According to r2SCAN, a Zn atom (bonded to 3 O; to 4 O without the defect; 1.72 Å from the defect) at an O vacancy (charge 0; the missing O was bonded to 1 In and 3 Zn; nearest metals Zn at 1.7 Å, In at 1.9 Å, Zn at 2.1 Å, Zn at 2.4 Å and Zn at 3.2 Å) in amorphous indium zinc oxide with an atomic In:Zn ratio of 1:3 (remark: not checked against measurements; a learned potential made the glass; it may ionize in a larger cell; with the core hole its sign may differ) has an initial-state Zn 1s core-level shift (CLS) from the mean Zn binding energy in the defect-free film of 0.69 eV and a Zn 1s binding energy shift in the initial-state approximation, relative to the same atom without the defect of 0.81 eV.
According to r2SCAN, a Zn atom (with a share of the trapped electrons; neighbours O at 1.94, 2.03 and 2.13 Å; nearest metal Zn at 2.48 Å; 6.02 Å from the defect) at interstitial H (charge -1; as a hydroxyl; nearest metals Zn at 2.3 Å, In at 2.4 Å, Zn at 2.4 Å, Zn at 2.5 Å and Zn at 2.8 Å) in amorphous InGaZnO4 (remark: not checked against measurements; a learned potential made the glass; it may ionize in a larger cell; metals trap two of the electrons, and in HSE06 such forms are almost never as stable as charge +1; includes a lasting rearrangement of the glass; without the cell's charged background, about 0.2 eV higher per unit of positive charge; with the core hole its sign may differ) has an initial-state Zn 1s core-level shift (CLS) from the mean Zn binding energy in the defect-free film of 0.13 eV and a Zn 1s binding energy shift in the initial-state approximation, relative to the same atom without the defect of 0.18 eV.
According to r2SCAN, a Zn atom (bonded to 4 O; 3.70 Å from the defect) at interstitial H (charge -1; as a hydroxyl; nearest metals Zn at 2.2 Å, Zn at 2.4 Å, In at 2.6 Å, In at 2.6 Å and In at 2.7 Å) in amorphous indium zinc oxide with an atomic In:Zn ratio of 1:1 (remark: not checked against measurements; a learned potential made the glass; metals trap two of the electrons, and in HSE06 such forms are almost never as stable as charge +1; includes a lasting rearrangement of the glass; without the cell's charged background, about 0.2 eV higher per unit of positive charge; with the core hole its sign may differ) has an initial-state Zn 1s core-level shift (CLS) from the mean Zn binding energy in the defect-free film of 0.10 eV and a Zn 1s binding energy shift in the initial-state approximation, relative to the same atom without the defect of -0.08 eV.
According to r2SCAN, a Zn atom (neighbours O at 1.92, 1.96 and 1.98 Å; H at 1.68 Å; nearest metal Zn at 2.89 Å; 1.68 Å from the defect) at an O vacancy holding one H (charge -1; as H on metal; the missing O was bonded to 1 In and 2 Zn; nearest metals Zn at 1.9 Å, Zn at 1.9 Å, In at 2.5 Å, Zn at 3.0 Å and Ga at 3.1 Å) in amorphous In-Ga-Zn-O (In:Ga:Zn = 1:1:4) (remark: not checked against measurements; a learned potential made the glass; metals trap two of the electrons, and in HSE06 such forms are almost never as stable as charge +1; includes a lasting rearrangement of the glass; without the cell's charged background, about 0.2 eV higher per unit of positive charge; with the core hole its sign may differ) has an initial-state Zn 1s core-level shift (CLS) from the mean Zn binding energy in the defect-free film of 0.44 eV and a Zn 1s binding energy shift in the initial-state approximation, relative to the same atom without the defect of 0.59 eV.
According to r2SCAN, a Zn atom (bonded to 4 O; 3.66 Å from the defect) at an O vacancy holding one H (charge -1; as H on metal; the missing O was bonded to 3 In; nearest metals In at 1.9 Å, In at 2.2 Å, In at 2.4 Å, In at 2.5 Å and Ga at 3.6 Å) in amorphous In-Ga-Zn oxide (In:Ga:Zn = 5:1:6) (remark: not checked against measurements; a learned potential made the glass; it may ionize in a larger cell; metals trap two of the electrons, and in HSE06 such forms are almost never as stable as charge +1; includes a lasting rearrangement of the glass; without the cell's charged background, about 0.2 eV higher per unit of positive charge; with the core hole its sign may differ) has an initial-state Zn 1s core-level shift (CLS) from the mean Zn binding energy in the defect-free film of 0.01 eV and a Zn 1s binding energy shift in the initial-state approximation, relative to the same atom without the defect of -0.02 eV.
At the r2SCAN level, a Zn atom (bonded to 3 O and 1 H; to 4 O without the defect; 1.78 Å from the defect) at an O vacancy holding one H (charge -1; as H on metal; the missing O was bonded to 1 Ga and 3 Zn; nearest metals Zn at 1.4 Å, Zn at 1.9 Å, Zn at 2.0 Å, Ga at 2.3 Å and Zn at 3.3 Å) in amorphous gallium zinc oxide with an atomic Ga:Zn ratio of 1:5 (remark: not checked against measurements; a learned potential made the glass; it may ionize in a larger cell; metals trap two of the electrons, and in HSE06 such forms are almost never as stable as charge +1; without the cell's charged background, about 0.2 eV higher per unit of positive charge; with the core hole its sign may differ) shows an initial-state Zn 1s core-level shift (CLS) from the mean Zn binding energy in the defect-free film of 0.34 eV and a Zn 1s binding energy shift in the initial-state approximation, relative to the same atom without the defect of 0.50 eV.
At the r2SCAN level, a Zn atom (bonded to 5 O; to 4 O without the defect; 2.61 Å from the defect) at interstitial H (charge -1; as a hydroxyl; nearest metals Ga at 2.4 Å, Zn at 2.6 Å, In at 2.9 Å, Zn at 3.0 Å and Zn at 3.0 Å) in amorphous In-Ga-Zn-O (In:Ga:Zn = 1:3:2) (remark: not checked against measurements; a learned potential made the glass; metals trap two of the electrons, and in HSE06 such forms are almost never as stable as charge +1; includes a lasting rearrangement of the glass; without the cell's charged background, about 0.2 eV higher per unit of positive charge; with the core hole its sign may differ) shows an initial-state Zn 1s core-level shift (CLS) from the mean Zn binding energy in the defect-free film of -0.11 eV and a Zn 1s binding energy shift in the initial-state approximation, relative to the same atom without the defect of -0.46 eV.
At the r2SCAN level, a Zn atom (bonded to 4 O; 3.89 Å from the defect) at interstitial H (charge -1; as H on metal; nearest metals Ga at 1.6 Å, Zn at 2.1 Å, Ga at 2.6 Å, Zn at 2.7 Å and Ga at 3.1 Å) in amorphous In-Ga-Zn-O (In:Ga:Zn = 1:1:2) (remark: not checked against measurements; a learned potential made the glass; usually not the lowest form at this charge; without the cell's charged background, about 0.2 eV higher per unit of positive charge; with the core hole its sign may differ) shows an initial-state Zn 1s core-level shift (CLS) from the mean Zn binding energy in the defect-free film of -0.12 eV and a Zn 1s binding energy shift in the initial-state approximation, relative to the same atom without the defect of -0.03 eV.
At the r2SCAN level, a Zn atom (bonded to 3 O; 3.70 Å from the defect) at an O vacancy (charge +2; the missing O was bonded to 1 Ga and 2 Zn; nearest metals Ga at 1.9 Å, Zn at 2.9 Å, Ga at 2.9 Å, Zn at 3.0 Å and Zn at 3.1 Å) in amorphous gallium zinc oxide with an atomic Ga:Zn ratio of 2:1 (remark: not checked against measurements; a learned potential made the glass; without the cell's charged background, about 0.2 eV higher per unit of positive charge; with the core hole its sign may differ) shows an initial-state Zn 1s core-level shift (CLS) from the mean Zn binding energy in the defect-free film of 0.58 eV and a Zn 1s binding energy shift in the initial-state approximation, relative to the same atom without the defect of 0.02 eV.
At the r2SCAN level, a Zn atom (bonded to 4 O; 2.71 Å from the defect) at an O vacancy (charge 0; the missing O was bonded to 3 In and 1 Zn; nearest metals In at 1.7 Å, In at 1.8 Å, In at 2.7 Å, Zn at 2.7 Å and In at 3.6 Å) in amorphous In-Ga-Zn-O (In:Ga:Zn = 5:1:3) (remark: not checked against measurements; a learned potential made the glass; with the core hole its sign may differ) shows an initial-state Zn 1s core-level shift (CLS) from the mean Zn binding energy in the defect-free film of 0.18 eV and a Zn 1s binding energy shift in the initial-state approximation, relative to the same atom without the defect of 0.24 eV.
At the r2SCAN level, a Zn atom (bonded to 4 O; 2.45 Å from the defect) at interstitial H (charge -1; as a hydroxyl; nearest metals Zn at 2.4 Å, Ga at 2.5 Å, Zn at 2.6 Å, Ga at 2.7 Å and Zn at 2.7 Å) in amorphous In-Ga-Zn-O (In:Ga:Zn = 1:2:1) (remark: not checked against measurements; a learned potential made the glass; it may ionize in a larger cell; metals trap two of the electrons, and in HSE06 such forms are almost never as stable as charge +1; without the cell's charged background, about 0.2 eV higher per unit of positive charge; with the core hole its sign may differ) shows an initial-state Zn 1s core-level shift (CLS) from the mean Zn binding energy in the defect-free film of -0.13 eV and a Zn 1s binding energy shift in the initial-state approximation, relative to the same atom without the defect of -0.06 eV.
At the r2SCAN level, a Zn atom (neighbours O at 1.92, 1.97, 1.97 and 2.22 Å; nearest metal Zn at 2.59 Å; 3.13 Å from the defect) at interstitial H (charge +1; as a hydroxyl; nearest metals Zn at 2.5 Å, Zn at 2.5 Å, In at 2.7 Å, In at 2.9 Å and Zn at 3.1 Å) in amorphous In-Zn oxide (In:Zn = 1:2) (remark: not checked against measurements; a learned potential made the glass; includes a lasting rearrangement of the glass; without the cell's charged background, about 0.2 eV higher per unit of positive charge; with the core hole its sign may differ) shows an initial-state Zn 1s core-level shift (CLS) from the mean Zn binding energy in the defect-free film of 0.63 eV and a Zn 1s binding energy shift in the initial-state approximation, relative to the same atom without the defect of 0.53 eV.
At the r2SCAN level, a Zn atom (bonded to 4 O; 3.28 Å from the defect) at an O vacancy holding one H (charge +1; as H on metal; the missing O was bonded to 2 In and 2 Zn; nearest metals Zn at 2.0 Å, In at 2.2 Å, In at 2.2 Å, Zn at 2.5 Å and Zn at 3.5 Å) in amorphous In-Ga-Zn-O (In:Ga:Zn = 2:1:1) (remark: not checked against measurements; a learned potential made the glass; without the cell's charged background, about 0.2 eV higher per unit of positive charge; with the core hole its sign may differ) shows an initial-state Zn 1s core-level shift (CLS) from the mean Zn binding energy in the defect-free film of -0.06 eV and a Zn 1s binding energy shift in the initial-state approximation, relative to the same atom without the defect of 0.07 eV.
According to r2SCAN, a Zn atom (bonded to 5 O; 3.74 Å from the defect) at an O vacancy holding one H (charge +1; as H on metal; the missing O was bonded to 2 In, 1 Ga and 1 Zn; nearest metals In at 2.0 Å, In at 2.2 Å, Ga at 2.3 Å, Zn at 2.9 Å and Ga at 3.3 Å) in amorphous In-Ga-Zn oxide (In:Ga:Zn = 3:1:2) (remark: not checked against measurements; a learned potential made the glass; without the cell's charged background, about 0.2 eV higher per unit of positive charge; with the core hole its sign may differ) has an initial-state Zn 1s core-level shift (CLS) from the mean Zn binding energy in the defect-free film of 0.14 eV and a Zn 1s binding energy shift in the initial-state approximation, relative to the same atom without the defect of -0.01 eV.
At the r2SCAN level, a Zn atom (bonded to 4 O; 3.87 Å from the defect) at an O vacancy (charge 0; the missing O was bonded to 2 In and 2 Zn; nearest metals In at 1.7 Å, Zn at 2.2 Å, In at 2.4 Å, Zn at 2.6 Å and Zn at 3.3 Å) in amorphous indium zinc oxide with an atomic In:Zn ratio of 2:1 (remark: not checked against measurements; a learned potential made the glass; with the core hole its sign may differ) shows an initial-state Zn 1s core-level shift (CLS) from the mean Zn binding energy in the defect-free film of 0.23 eV and a Zn 1s binding energy shift in the initial-state approximation, relative to the same atom without the defect of -0.08 eV.
At the r2SCAN level, a Zn atom (bonded to 4 O; 3.07 Å from the defect) at an O vacancy holding two H (charge 0; as two H on metals; the missing O was bonded to 2 In and 2 Zn; nearest metals In at 2.2 Å, In at 2.2 Å, Zn at 2.6 Å, Zn at 3.1 Å and In at 3.7 Å) in amorphous In-Ga-Zn-O (In:Ga:Zn = 2:1:2) (remark: not checked against measurements; a learned potential made the glass; with the core hole its sign may differ) shows an initial-state Zn 1s core-level shift (CLS) from the mean Zn binding energy in the defect-free film of 0.12 eV and a Zn 1s binding energy shift in the initial-state approximation, relative to the same atom without the defect of 0.26 eV.
According to r2SCAN, a Zn atom (bonded to 4 O; 3.46 Å from the defect) at an O vacancy holding two H (charge +2; as one H on metal and a hydroxyl; the missing O was bonded to 1 In and 2 Ga; nearest metals Ga at 2.0 Å, In at 2.0 Å, Ga at 2.5 Å, Zn at 3.5 Å and Ga at 3.5 Å) in amorphous In-Ga-Zn-O (In:Ga:Zn = 2:3:1) (remark: not checked against measurements; a learned potential made the glass; without the cell's charged background, about 0.2 eV higher per unit of positive charge; with the core hole its sign may differ) has an initial-state Zn 1s core-level shift (CLS) from the mean Zn binding energy in the defect-free film of -0.24 eV and a Zn 1s binding energy shift in the initial-state approximation, relative to the same atom without the defect of 0.07 eV.
According to r2SCAN, a Zn atom (bonded to 4 O; 2.07 Å from the defect) at an O vacancy (charge +2; the missing O was bonded to 4 Zn; nearest metals Zn at 1.9 Å, Zn at 2.0 Å, Zn at 2.1 Å, Zn at 2.5 Å and Zn at 2.9 Å) in amorphous indium zinc oxide with an atomic In:Zn ratio of 1:5 (remark: not checked against measurements; a learned potential made the glass; without the cell's charged background, about 0.2 eV higher per unit of positive charge; with the core hole its sign may differ) has an initial-state Zn 1s core-level shift (CLS) from the mean Zn binding energy in the defect-free film of 0.33 eV and a Zn 1s binding energy shift in the initial-state approximation, relative to the same atom without the defect of 0.00 eV.
At the r2SCAN level, a Zn atom (bonded to 4 O; 3.70 Å from the defect) at an O vacancy (charge +2; the missing O was bonded to 1 Ga and 2 Zn; nearest metals Zn at 1.9 Å, Ga at 2.4 Å, Zn at 2.5 Å, Ga at 2.8 Å and Zn at 3.6 Å) in amorphous In-Ga-Zn oxide (In:Ga:Zn = 1:3:6) (remark: not checked against measurements; a learned potential made the glass; without the cell's charged background, about 0.2 eV higher per unit of positive charge; with the core hole its sign may differ) shows an initial-state Zn 1s core-level shift (CLS) from the mean Zn binding energy in the defect-free film of 0.13 eV and a Zn 1s binding energy shift in the initial-state approximation, relative to the same atom without the defect of -0.36 eV.